* tetragonal CaCu2O4(110) surface in I4_1/a, #88: the study of adsorption in HSE06 (starting from r²SCAN's structures) HSE06 adsorption energy of NH3 -1.24 eV
* scheelite-type ZrGeO4(001) surface, slab: large: the study of adsorption in HSE06 (starting from r²SCAN's structures) HSE06 adsorption energy of NH3 -0.90 eV